We ran PBEsol on ScTaNO (P-6m2) and found that its density of states within about 0.2 eV of the Fermi level is 0.526 states/eV per atom. When H2 Pd2 Th1 (P6/mmm, hexagonal) is calculated with SevenNet-0 (machine-learned potential) (remark: doubtful: it relaxed to a cell whose proportions differ from the given one's by over 8%), the elastic constant C11 is 145.6 GPa, the elastic constant C12 is 153.7 GPa, the elastic constant C13 is 127.6 GPa, the elastic constant C33 is 275.0 GPa and the elastic constant C44 is 14.91 GPa. We ran PBEsol on MoNbCrN3 (Imm2) and found that its net moment is 0.45 μB/atom. When breathing pyrochlore CuInCr4S8 is calculated with PBE, the net moment is 0.86 μB/atom.